r²SCAN+rVV10 run on amorphous SiO2 with a surface OH density of 4.1 nm⁻², reaction O-H* + SiH3Cl → O-SiH3* + HCl (first ligand exchange), 1.45 nm² cell (remark: one patch of a glass that a learned potential made; so low a frequency is only rough) finished: lower limit on ν_i of the TS imaginary mode = 116 cm-1
r²SCAN ΔSCF on r²SCAN+rVV10 geometries run on hydroxylated monoclinic HfO2(-111) surface (2.3 terminal OH/nm², 2.3 bridging OH/nm²), surface O atom (bonded to Hf, and to Hf of the adsorbate; accepting an H bond from O; 0.1 Å above the adsorbate-free surface's top heavy atom) beside the adsorbed product of the step O-Hf(OtBu)3* + H2O → O-Hf(OH)(OtBu)2* + tBuOH (earlier: Hf(OtBu)4 binds at O-H and loses OtBu as tBuOH), coverage 0.76 per nm² (remark: its lab check passed, but had no case like this; the product may have lower forms) finished: O 1s core ionization energy (relative to the vacuum level of the surface with no adsorbate, calibrated using one experimental peak) = 535.02 eV, E_B(O 1s) − E_B(substrate O 1s) = -0.19 eV, initial-state part of BE(O 1s) − BE(substrate O 1s) = -0.27 eV, O 1s final-state shift vs. the substrate line = 0.08 eV